Simulation summary

compound & space group & method & theoretical onset above band gap [eV] & onset of direct absorption at 10 per μm [eV] & direct absorption at 589 nm [per μm] & efficiency of an ideal solar cell 0.5 μm thick by direct absorption [%] \\
\hline
KFe4HC13O13 & Cc & r2SCAN+rVV10 shifted to the HSE06 gap & 0.00 & 2.71 & 0.00 & 5.8 \\